cubic Mg₃Gd(110) (space group Fm3̄m), 7.7 Å thick film by PBEsol+U (remark: not the ground state; doubtful) -> density of states within about 0.2 eV of the Fermi level 0.800 states/eV per atom